Simulation summary

Calculations on tetragonal ordered HgCl0.5I0.5 [#107] (+3% uniaxial deformation along [110], cell otherwise fixed) with HSE06@PBE yield a calculated smallest direct gap of 3.407 eV.